- SrCaTi2O6 in Fm-3m: GGA-PBEsol (remark: doubtful: the cell and its end members may not have kept one structure) SrTiO3–CaTiO3 mixing energy (Pm-3m endmembers as reference) 2.327 meV atom⁻¹